Computed values

compound & space group & theory & a-axis length [Å] & lattice constant b [Å] & c-axis lattice parameter [Å] & ρ$_{calc}$ [g/cm3] & nearest-neighbor distance averaged over all atoms [Å] \\
\hline
NiCo$_{4}$Fe$_{3}$ & Amm2, #38 & DFT-PBEsol & 4.080 & 4.900 & 8.562 & 8.964 & 2.435 \\